Calculated properties

alpha-Al2O3 in R-3c, temperature: 300, grain: 20 / Boltzmann equation in the hybrid HSE06 / average κL at 300 K (HSE06, BTE) 36.26 W m⁻¹ K⁻¹ / HSE06 Boltzmann-transport lattice thermal conductivity κl along the poorest-conducting direction at 300 K 35.09 W m⁻¹ K⁻¹ / lattice thermal conductivity anisotropy ratio κ_max/κ_min at 300 K (BTE, HSE06) 1.10 / mean ratio of phonon linewidth to phonon frequency at 300 K from the Boltzmann equation with HSE06 force constants 0.73 % / ratio of coherences' conductivity κC to total lattice thermal conductivity at 300 K (Boltzmann equation, HSE06) 1.70 % / HSE06 mean lattice thermal conductivity κ_lat at 300 K including boundary scattering in 20 nm grains 12.7 W m⁻¹ K⁻¹; vs experiment: thermal conductivity 30 W/(m K) (α, 298 K)
gallium antimonide, temperature: 300 / Boltzmann equation in the hybrid HSE06 / average κL at 300 K (HSE06, BTE) 39.16 W m⁻¹ K⁻¹ / HSE06 Boltzmann-transport lattice thermal conductivity κl along the poorest-conducting direction at 300 K 39.16 W m⁻¹ K⁻¹ / lattice thermal conductivity anisotropy ratio κ_max/κ_min at 300 K (BTE, HSE06) 1.00 / mean ratio of phonon linewidth to phonon frequency at 300 K from the Boltzmann equation with HSE06 force constants 0.46 % / ratio of coherences' conductivity κC to total lattice thermal conductivity at 300 K (Boltzmann equation, HSE06) 0.40 %; vs experiment: thermal conductivity 33 W/(m K) (zincblende, 298 K)
cristobalite-type BPO4 in I-4, temperature: 300 / Boltzmann equation in the hybrid HSE06 / average κL at 300 K (HSE06, BTE) 49.63 W m⁻¹ K⁻¹ / HSE06 Boltzmann-transport lattice thermal conductivity κl along the poorest-conducting direction at 300 K 42.94 W m⁻¹ K⁻¹ / lattice thermal conductivity anisotropy ratio κ_max/κ_min at 300 K (BTE, HSE06) 1.23 / mean ratio of phonon linewidth to phonon frequency at 300 K from the Boltzmann equation with HSE06 force constants 0.70 % / ratio of coherences' conductivity κC to total lattice thermal conductivity at 300 K (Boltzmann equation, HSE06) 0.41 %
Pt2SnO6 in P2/m, no. 10, temperature: 300 / Boltzmann equation in the hybrid HSE06 / average κL at 300 K (HSE06, BTE) 42.14 W m⁻¹ K⁻¹ / HSE06 lattice thermal conductivity along the least conductive direction at 300 K 12.38 W m⁻¹ K⁻¹ / κL,max/κL,min (HSE06, 300 K) 7.5 / mode-averaged phonon linewidth normalized by frequency at 300 K with the HSE06 hybrid functional 0.4 % / ratio of coherences' conductivity κC to total lattice thermal conductivity at 300 K (Boltzmann equation, HSE06) 0.33 %